Simulation summary

r2SCAN ΔSCF on r2SCAN+rVV10 geometries predicts that a surface Ni atom (bonded to 9 Ni, and to Zn of the adsorbate; level with the adsorbate-free surface's top heavy atom; one of 3 alike) beside the adsorbed product of the step ZnEt2 → ZnEt* + Et* on clean Ni(111) (coverage 1.20 per nm²) (remark: its lab check passed, but had no case like this; its calibration, in a metal, may not carry over; the product may have lower forms; about the mean of a spin-split line) has a binding energy of the Ni 2p3/2 photoemission line (zero at the Fermi level, calibrated using one measured line) of 851.98 eV.